First-principles data

compound & symmetry & theory & result \\
\hline
ThPo2 & P-3m1, #164 & r²SCAN+rVV10 & nearest neighbours (Th–Po) 3.23 Å \\
TiS & P-6m2 & DFT-r2SCAN & nearest neighbours (Ti–S) 2.48 Å \\
W2CoB2 & Immm, #71 & DFT-r2SCAN & nearest neighbours (B–B) 1.88 Å; nearest neighbours (Co–B) 2.07 Å; nearest neighbours (W–B) 2.33 Å \\
beta-Y2Si2O7 & C2/m, #12 & DFT-r2SCAN & nearest neighbours (Si–O) 1.62 Å; nearest neighbours (Y–O) 2.25 Å \\
Dy2Mo2O7 & I41/a, #88 & r²SCAN+U & nearest neighbours (Mo–O) 2.00 Å; nearest neighbours (Dy–O) 2.23 Å \\
VSbO2F6 & P-1 & r²SCAN+rVV10 & nearest neighbours (V–O) 1.67 Å; nearest neighbours (V–F) 1.71 Å; nearest neighbours (Sb–F) 1.86 Å \\
defect chalcopyrite ZnGa2Te4 & - & r²SCAN+rVV10 & nearest neighbours (Ga–Te) 2.63 Å; nearest neighbours (Zn–Te) 2.65 Å \\
ZnInGaO4 & Cmcm & DFT-r2SCAN & nearest neighbours (Ga–O) 1.82 Å; nearest neighbours (Zn–O) 1.91 Å; nearest neighbours (In–O) 2.12 Å \\
TaAs2 & C2/m, #12 & DFT-r2SCAN & nearest neighbours (As–As) 2.43 Å; nearest neighbours (Ta–As) 2.66 Å \\
Bi3TeS2 & P-3m1, #164 & r²SCAN+rVV10 & nearest neighbours (Bi–S) 2.75 Å; nearest neighbours (Bi–Bi) 2.99 Å; nearest neighbours (Bi–Te) 3.03 Å \\
YB4 & P4/mbm, #127 & DFT-r2SCAN & nearest neighbours (B–B) 1.63 Å; nearest neighbours (Y–B) 2.73 Å \\
ZnGa2O4 & Imma, #74 & DFT-r2SCAN & nearest neighbours (Ga–O) 1.86 Å; nearest neighbours (Zn–O) 2.06 Å \\
PaSeBr & Pmmn, #59 & r²SCAN+rVV10 & nearest neighbours (Pa–Se) 2.83 Å; nearest neighbours (Pa–Br) 2.88 Å \\
LaRu2P2 & I4/mmm & DFT-r2SCAN & nearest neighbours (Ru–P) 2.32 Å; nearest neighbours (La–P) 3.26 Å \\
Sn2SbTe & R3m, #160 & r²SCAN+rVV10 & nearest neighbours (Sn–Sb) 2.93 Å; nearest neighbours (Sn–Te) 3.00 Å \\
C4H4O4Pb & P21/c & r²SCAN+rVV10 & nearest neighbours (H–C) 1.09 Å; nearest neighbours (C–O) 1.25 Å; nearest neighbours (Pb–O) 2.58 Å \\
Pd3P2S8 & P-3m1, #164 & r²SCAN+rVV10 & nearest neighbours (P–S) 1.91 Å; nearest neighbours (Pd–S) 2.35 Å \\
TiBr2F & Immm, #71 & r²SCAN+U+rVV10 & nearest neighbours (Ti–F) 1.95 Å; nearest neighbours (Ti–Br) 2.59 Å \\
Mo3Al8 & C2/m & DFT-r2SCAN & nearest neighbours (Mo–Al) 2.54 Å; nearest neighbours (Al–Al) 2.65 Å \\
CrP & Pnma, #62 & DFT-r2SCAN & nearest neighbours (Cr–P) 2.39 Å \\
RaPb2Sb2 & R-3m & r²SCAN+rVV10 & nearest neighbours (Pb–Sb) 3.06 Å; nearest neighbours (Ra–Sb) 3.56 Å \\
1T-TiS2 & - & r²SCAN+rVV10 & nearest neighbours (Ti–S) 2.42 Å \\
CrSnO4 & P21/c & DFT-r2SCAN & nearest neighbours (Cr–O) 1.90 Å; nearest neighbours (Sn–O) 2.02 Å \\
Ba2RhSn & R3m, #160 & r²SCAN+rVV10 & nearest neighbours (Rh–Sn) 2.67 Å; nearest neighbours (Ba–Rh) 3.43 Å; nearest neighbours (Ba–Sn) 3.44 Å \\
Pt2AsTe & R3m, #160 & r²SCAN+rVV10 & nearest neighbours (Pt–As) 2.41 Å; nearest neighbours (Pt–Te) 2.60 Å \\
rocksalt TbP & - & DFT-r2SCAN & nearest neighbours (Tb–P) 2.85 Å \\
ZrTe3O8 & Ia-3, #206 & DFT-r2SCAN & nearest neighbours (Te–O) 1.87 Å; nearest neighbours (Zr–O) 2.08 Å \\
PdAs2O6 & P-31m & DFT-r2SCAN & nearest neighbours (As–O) 1.83 Å; nearest neighbours (Pd–O) 2.24 Å \\
Hg2BeTe3 & Cmc21 & r²SCAN+rVV10 & nearest neighbours (Be–Te) 2.43 Å; nearest neighbours (Hg–Te) 2.82 Å \\
CdNpO2(TeO3)2 & C2/m, #12 & r²SCAN+rVV10 & nearest neighbours (Np–O) 1.78 Å; nearest neighbours (Te–O) 1.85 Å; nearest neighbours (Cd–O) 2.22 Å \\
ZrTi2Te6 & P-31m, #162 & r²SCAN+rVV10 & nearest neighbours (Ti–Te) 2.79 Å; nearest neighbours (Zr–Te) 2.87 Å \\
La3C2 & P-3m1, #164 & r²SCAN+rVV10 & nearest neighbours (La–C) 2.53 Å \\